InSbSe in Cm | DFT-r2SCAN | powder d_eff 21.2 pm/V | d_max for E(2ω) ∥ E(ω) 46.0 pm/V | Miller coefficient 0.071 pm/V
β-BiKP2Se6 | DFT-r2SCAN | powder d_eff 31.4 pm/V | d_max for E(2ω) ∥ E(ω) 70.9 pm/V | Miller coefficient 0.119 pm/V
strontium tungsten oxide in Cmc21 | DFT-r2SCAN | powder d_eff 6.36 pm/V | d_max for E(2ω) ∥ E(ω) 9.60 pm/V | Miller coefficient 0.141 pm/V
Ag3VSe2S2 in Cmm2 | DFT-r2SCAN | powder d_eff 6.88 pm/V | d_max for E(2ω) ∥ E(ω) 12.8 pm/V | Miller coefficient 0.058 pm/V
Bi2Se2S in R3m | DFT-r2SCAN | powder d_eff 93.8 pm/V | d_max for E(2ω) ∥ E(ω) 138 pm/V | Miller coefficient 0.041 pm/V
PbCdK2 in Cmcm | DFT-r2SCAN | powder d_eff 0.00 pm/V | d_max for E(2ω) ∥ E(ω) 0.00 pm/V
MoW3Se2S6 in P3m1 | DFT-r2SCAN | powder d_eff 2.44 pm/V | d_max for E(2ω) ∥ E(ω) 3.22 pm/V | Miller coefficient 0.002 pm/V
RuSbAs in Pmn21 | DFT-r2SCAN | powder d_eff 145 pm/V | d_max for E(2ω) ∥ E(ω) 226 pm/V | Miller coefficient 0.017 pm/V
β-AlCaNaF6 | DFT-r2SCAN | powder d_eff 0.18 pm/V | d_max for E(2ω) ∥ E(ω) 0.26 pm/V | Miller coefficient 0.234 pm/V
chalcopyrite BeSiP2 | DFT-r2SCAN | powder d_eff 16.9 pm/V | d_max for E(2ω) ∥ E(ω) 23.2 pm/V | Miller coefficient 0.037 pm/V
SnGeSe2 in Pmc21 | DFT-r2SCAN | powder d_eff 29.3 pm/V | d_max for E(2ω) ∥ E(ω) 38.7 pm/V | Miller coefficient 0.013 pm/V
BiGeF5 in P1 | DFT-r2SCAN | powder d_eff 1.74 pm/V | d_max for E(2ω) ∥ E(ω) 3.97 pm/V | Miller coefficient 0.243 pm/V